HISS gives an O vacancy with added 2 F near the interface of amorphous Al2O3 on amorphous In3GaZn2O8 (0.6 Å into the amorphous In3GaZn2O8 from interface 2) (remark: one site in one model; shallow levels aren't counted) a stable charge across the gap of amorphous In3GaZn2O8 of 0.00 e. PBEsol on r2SCAN geometries gives Ru diffusing by the vacancy mechanism in cubic ZrN [Fm-3m, No. 225] (on the Zr sublattice, in a pair with one Zr vacancy) (remark: the same calculation in r2SCAN missed its lab check; a lower path may be missing) an activation energy of diffusion at a fixed vacancy concentration of 2.60 eV.